Calculated properties

We ran r²SCAN on Cu3Cd2Al [P4_132] and found that its density is 8.26 g/cm³, its energy above competing phases is 30 meV/atom, its cohesive energy is 3.01 eV/atom and its states at Fermi level is 0.30 per eV per atom.
In the lab, HfO2 (phase not stated) shows a cohesive energy of 7.815 eV per atom (heats of formation). In the lab, HfO2 (tetragonal, P42/nmc) shows a density of 10.01 g/cm³ (theoretical density). We ran r²SCAN on rutile HfO2 and found that its density is 9.27 g/cm³ and its cohesive energy is 7.78 eV/atom.